Calculations on SiHOC(CH3)(CHC(CH3)(O))* → SiH* + acac* on Ir(211) (acac: acetylacetonate) with optB88-vdW//rev-vdW-DF2 (remark: the same calculation in rev-vdW-DF2 missed its lab check) yield an activation barrier from the adsorbed reactant of 0.57 eV. Calculations on the surface step Ru(CH3C(CH)C(CH2)CH3)(CO)3* → Ru(CO)3* + CH3C(CH)C(CH2)CH3* on the Ru(10-15) surface with RPBE//rev-vdW-DF2 yield an activation barrier from the adsorbed reactant of 0.37 eV. With RPBE//rev-vdW-DF2, we obtain for the reaction Al(acac)(CH3)2* → Al(acac)(CH3)* + CH3* on Rh(211) (acac: acetylacetonate) (remark: an earlier saddle may be higher; the reactant is unbound in this method, so this means little) an activation barrier from the adsorbed reactant of 0.05 eV. Calculations on the reaction CH2OH* → CHOH* + H* on Si-terminated TaSi2(10-12) with optB88-vdW//rev-vdW-DF2 (remark: the same calculation in rev-vdW-DF2 missed its lab check) yield an activation barrier from the adsorbed reactant of 1.20 eV. With rev-vdW-DF2, we obtain for the CH3NCH* fragmentation step giving CH3N* + CH* on an Co(0001) slab (remark: this method missed its lab check; the barrier may be too low, as DFT didn't follow the whole path) an activation barrier from the adsorbed reactant of 0.90 eV. With optB88-vdW//rev-vdW-DF2, we obtain for the bond scission of adsorbed MoOCl2 that gives MoCl2* and O* on molybdenum (110) (remark: the same calculation in rev-vdW-DF2 missed its lab check; the saddle has no imaginary mode on a rigid slab) an activation barrier from the adsorbed reactant of 0.19 eV. With RPBE//rev-vdW-DF2, we obtain for the loss of one N(CH3)2 ligand from Al(N(CH3)2)2I* to form Al(N(CH3)2)I* and N(CH3)2* on aluminum-terminated Al3Ta(110) an activation barrier from the adsorbed reactant of 0.91 eV and an energy of the transition state relative to the gas-phase reactant of -0.66 eV. Calculations on the reaction Si2H6* → 2 SiH3* on Si-terminated CoSi2(111) precovered with 3.6 CO per nm² (lateral cell area: 1.12 nm²) with rev-vdW-DF2 (remark: this method missed its lab check on clean surfaces' barriers) yield an activation barrier from the adsorbed reactant of 1.16 eV, a reverse activation barrier from the separately adsorbed products of 2.03 eV, an energy of the transition state relative to the gas-phase reactant of 0.77 eV and an energy of the transition state less that on the clean surface, both relative to the gas of 0.37 eV. Calculations on bond scission in TiCl3* yielding TiCl2* + Cl* on Si-terminated TiSi(210) (axes chosen so that b < c < a) with rev-vdW-DF2 (remark: this method missed its lab check) yield an activation barrier from the adsorbed reactant of 0.63 eV. With r2SCAN+rVV10//rev-vdW-DF2, we obtain for the reaction Al(iPr-amd)(C2H5)* → Al(iPr-amd)* + C2H5* on Al/Ni-terminated NiAl(110) (iPr-amd: N,N'-diisopropylacetamidinate) (remark: the same calculation in rev-vdW-DF2 missed its lab check) an activation barrier from the adsorbed reactant of 0.60 eV. With rev-vdW-DF2, we obtain for the reaction Mo(N(CH3)2)* → Mo(CH3NCH2)* + H* on Mo/N-terminated β-Mo2N(001) (remark: this method missed its lab check; the barrier may be too low, as DFT didn't follow the whole path) an activation barrier from the adsorbed reactant of 0.87 eV. With rev-vdW-DF2, we obtain for the reaction Al(N(CH3)2)2(Cp)* → Al(N(CH3)2)(Cp)* + N(CH3)2* on Al-terminated θ-CuAl2(001) (remark: this method missed its lab check) an activation barrier from the adsorbed reactant of 0.65 eV and an energy of the transition state relative to the gas-phase reactant of -1.96 eV. Calculations on the reaction CH3CHCH* → CH2CHCH* + H* on Si-terminated tetragonal MoSi2(112) with optB88-vdW//rev-vdW-DF2 (remark: the same calculation in rev-vdW-DF2 missed its lab check) yield an activation barrier from the adsorbed reactant of 0.73 eV. With RPBE//rev-vdW-DF2, we obtain for dissociation of adsorbed CH3C(CH2)CH2 into CH3C(CH)CH2* and H* on Al-terminated RuAl(100) an activation barrier from the adsorbed reactant of 1.47 eV. With r2SCAN+rVV10//rev-vdW-DF2, we obtain for the SiF2I* → SiFI* + F* step on the Si-terminated PtSi(011) slab (axes b < a < c) (remark: the same calculation in rev-vdW-DF2 missed its lab check) an activation barrier from the adsorbed reactant of 0.65 eV. Calculations on the reaction SiClF3* → SiF3* + Cl* on Si-terminated IrSi(011) (axes b < a < c) with optB88-vdW//rev-vdW-DF2 (remark: the same calculation in rev-vdW-DF2 missed its lab check) yield an activation barrier from the adsorbed reactant of 0.64 eV and an energy of the transition state relative to the gas-phase reactant of 0.25 eV. Calculations on CH2NC(a) → CH2(a) + CN(a), CoAl(110), Al/Co termination with optB88-vdW//rev-vdW-DF2 (remark: the same calculation in rev-vdW-DF2 missed its lab check; the program warned about an electronic state; the barrier may be far too high, as the path may not begin at the reactant's lowest pose) yield an activation barrier from the adsorbed reactant of 0.73 eV. Calculations on the CCHCC* fragmentation step giving CHC* + C2* on an W(110) slab with rev-vdW-DF2 (remark: this method missed its lab check) yield an activation barrier from the adsorbed reactant of 0.26 eV. With r2SCAN+rVV10//rev-vdW-DF2, we obtain for Al(CH3)2Cl2(a) → Al(CH3)Cl2(a) + CH3(a), Al3Sc(111), Al/Sc termination (remark: the same calculation in rev-vdW-DF2 missed its lab check; a lower path, on which other bonds change too, may exist; only an estimate, as no saddle converged) an activation barrier from the adsorbed reactant of 0.83 eV. With RPBE//rev-vdW-DF2, we obtain for SiCl2F* → SiCl2* + F* on Co/Si-terminated CoSi(100) (remark: the top lies below the separated reactants or products) an activation barrier from the adsorbed reactant of 0.36 eV. Calculations on SiIOCH3* dissociation to CH3O* + SiI* on NbSi2(10-12)-Si with r2SCAN+rVV10//rev-vdW-DF2 (remark: the same calculation in rev-vdW-DF2 missed its lab check; the surface itself rearranges; the barrier may be too low, as DFT didn't follow the whole path) yield an activation barrier from the adsorbed reactant of 0.06 eV. With RPBE//rev-vdW-DF2, we obtain for the reaction cyclo[C(CC)CCHCHCH]* → cyclo[CCCHCHCH]* + C2* on Al/Ir-terminated IrAl(110) (remark: a much lower path may exist) an activation barrier from the adsorbed reactant of 1.66 eV. Calculations on the reaction SiHOC(CF3)(CHC(CF3)(O))* → hfac* + SiH* on Cu(111) (hfac: hexafluoroacetylacetonate) with optB88-vdW//rev-vdW-DF2 (remark: the same calculation in rev-vdW-DF2 missed its lab check) yield an activation barrier from the adsorbed reactant of 0.45 eV. Calculations on the reaction AlBrI3* → AlBrI2* + I* on Al-terminated γ-TiAl(110) with r2SCAN+rVV10//rev-vdW-DF2 (remark: the same calculation in rev-vdW-DF2 missed its lab check; the slab's lower magnetic state isn't used) yield an activation barrier from the adsorbed reactant of 0.07 eV. With RPBE//rev-vdW-DF2, we obtain for the formation of SiCl2OC(CH3)(CHC(CH3)(O))* and Cl* from SiCl3OC(CH3)(CHC(CH3)(O))* on MnP-structured RhSi(011) terminated by Si atoms (axes chosen so that b < a < c) (remark: a lower, chelated state may have been missed) an activation barrier from the adsorbed reactant of 1.03 eV.